crystal; case; theory; theoretical energy of the lowest unoccupied state relative to the highest occupied state [eV]
wurtzite ZnS; Fe-for-Zn substitution (FeZn), 25% Fe; TPSS; 0.000